With r2SCAN meta-GGA, we obtain for FrAgSnCl4F2 (space group C2) (remark: doubtful: the cell and its end members may not have kept one structure) a mixing energy relative to FrAgSnF6 and FrAgSnCl6 in the P312 structure of -24.52 meV per atom.
With HSE06+D3(BJ), we obtain for NbSn2S6 (space group R-3) a density of electronic states g(E) within roughly 0.4 eV on either side of the Fermi level of 0.207 states/eV per atom.
With r2SCAN meta-GGA, we obtain for a V_Au× center in Pd5Au2Ag (space group Pbam) (vs. pure elements, 32 atoms/cell) a defect formation enthalpy ΔH_f of 1.68 eV.
With HISS, we obtain for the (0001) surface of Ag3ZnIn3 (space group P63/mmc) (8.9 Å film) (remark: doubtful) a density of electronic states g(E) within roughly 0.2 eV on either side of the Fermi level of 0.292 states/eV per atom.